| Compound | System | Functional | Remark | Result |
|---|---|---|---|---|
| OH-terminated amorphous SiO₂ (4.1 OH nm⁻²) | Al atom (bonded to H and 2 C, and to O of the surface) of intact adsorbed AlHMe2, surface concentration Γ = 0.69 nm⁻² | r2SCAN+rVV10 | one small patch, and a learned potential made the glass; the surface is metastable, as it has a lower form; at best metastable, as a reacted form is lower | internuclear distance of the aluminum-hydrogen bond 1.65 Å; minimum bond distance r_min(Al–C) 1.95 Å; max. Al-C bond distance 1.96 Å; adsorbate–surface Al–O bond length 1.97 Å; vertical position with respect to the top non-H surface atom prior to adsorption 1.6 Å |
| bare α-Al2O3(0001) | surface Al atom (bonded to H and 3 O; 0.7 Å above the adsorbate-free surface's top heavy atom) beside reacted SiH2I2 (split into SiH (on O), H (on Al) and 2 × I (on Al)), coverage 0.73 per nm² | r2SCAN+rVV10 | other products may be lower | internuclear distance of the aluminum-hydrogen bond 1.58 Å; minimum bond distance r_min(Al–O) 1.73 Å; max. Al-O bond distance 1.89 Å |